- slab model of the antipolar orthorhombic Pbca Hf0.5Zr0.5O2 (211) surface (free-standing, 5 cation layers), Miller indices referred to a 10.0 × 5.2 × 5.1 Å cell, alternating Hf and Zr planes, 3 HF adsorbed per 90 Å² cell on each surface: one-shot HSE06 on r2SCAN+rVV10 orbitals and geometries (remark: not checked against measurements; sensitive to the arrangement of H; the k-mesh can miss a band edge) ionisation potential referenced to the higher of the two faces' vacuum levels 8.64 eV, ionisation potential referenced to the lower of the two faces' vacuum levels 7.95 eV, electron affinity χ on the side with the higher vacuum level 2.93 eV, lower-vacuum-level-side electron affinity 2.24 eV, calculated VBM–CBM gap (counting any surface states) 5.7 eV